First-principles data

## CuIn$_2$AsTe$_2$ (space group I-4m2, tetragonal), neutral point defect Te$_{\mathrm{As}}$, 30-atom cell, from the pure elements
PBEsol results
defect formation enthalpy ΔH$_f$: 0.38 eV

## Zn$_3$GaO$_4$ (space group I-42m, tetragonal), neutral point defect Ga$_{\mathrm{Zn}}$ (site 2 of 2), 32-atom cell, from the pure elements
HSE06 results
remark: doubtful: it includes the strain energy of another functional's geometry
defect formation enthalpy ΔH$_f$: 1.46 eV

## Nb$_6$CoRh (space group Pm-3, cubic)
LDA results
remark: doubtful: it includes the strain energy of another functional's geometry
heat of formation: -0.16 eV atom⁻¹

## Ga$_4$Al$_2$AsSb$_5$ (space group C2, monoclinic)
PBEsol results
calculated lowest direct band-gap energy E$_{dir}$: 0.392 eV

## ZnHgV$_2$O$_7$ (space group C2, monoclinic)
HSE06 results
lowest photon energy hν with α ≥ 10 μm⁻¹: 3.896 eV
optical reflectance for 589 nm light: 14.58 %
refractive index n (λ = 589 nm): 2.236
extinction coefficient at 589 nm: 0.000
refractive index n (λ = 193 nm): 2.312
extinction coefficient at 193 nm: 1.173

## Y$_5$P$_4$S (100) (space group I4/m, tetragonal), 8.8 Å film
HISS results
work function φ: 3.23 eV

## K$_3$Ag$_5$F$_8$ (space group Amm2, orthorhombic)
PET-MAD-S 1.6 (machine-learned potential) results
remark: doubtful: the cell and its end members may not have kept one structure
mixing enthalpy with respect to P63/mmc AgF and P63/mmc KF: 43.08 meV per atom

## TaV$_3$Pt$_8$Ni$_4$ (space group I222, orthorhombic)
N12 results
remark: doubtful: it includes the strain energy of another functional's geometry
heat of formation: -0.43 eV atom⁻¹

## ordered TiMnCoSn$_{0.5}$Ge$_{0.5}$ (space group P-4m2, tetragonal)
HSEsol results
calculated band-gap energy: 1.02 eV

## ordered Ga$_{0.5}$Al$_{0.5}$P$_{0.5}$Sb$_{0.5}$ (space group P-4m2, tetragonal), point defect Si$_{\mathrm{P}}$ (next to 4 Al), 1 in 8
HSE06 results
calculated largest energy gap near the Fermi level: 1.004 eV
calculated ε(lowest unoccupied) − ε(highest occupied): 0.000 eV

## Ta2NbVN4 (space group P-6m2), B substituting for N (next to 3 Ta and 3 V), 1 in 16
SCAN+rVV10 results
remark: doubtful: it includes the strain energy of another functional's geometry
ΔE$_{sub}$: 3.29 eV

## Ba$_2$Ag$_4$InSn$_3$ (space group C222, orthorhombic), point defect Al$_{\mathrm{Sn}}$ (5-fold site), 1 in 9
PBEsol results
ΔE$_{sub}$: 0.50 eV

## CoNi3 (space group P-6m2)
HSEsol results
calculated band-gap energy: 0.00 eV

## Co$_2$AgCu (11-20) (space group R3m, rhombohedral), 7.8 Å film
r2SCAN+rVV10 results
work function φ: 4.33 eV

## iron monoaluminide (001) (space group Imma, orthorhombic), 16.3 Å film
PBEsol results
work function φ: 4.44 eV

## Tl$_3$CdBi (space group P2$_1$/m, monoclinic)
PBEsol results
crystal density: 11.10 g/cm³
average nearest-neighbor distance around Bi (CN = 12): 3.481 Å